Simulation summary

With HSE06, we obtain for body-centered tetragonal ZnO a computed minimum direct energy gap of 2.54 eV. Experiment gives ZnO (P63mc) a band gap of 3.35 eV (300 K).
With r²SCAN, we obtain for monoclinic CoMnO3(OH) (space group Pm) a shear modulus of 146 GPa and a Young's modulus E of 357 GPa.
Calculations on cubic CaMgPb (space group F-43m) with r²SCAN yield an atomic volume of 31 Å³/atom.
With r2SCANh, we obtain for orthorhombic Sr2FeInO5 (space group Ima2) a computed band-gap energy of 3.2 eV.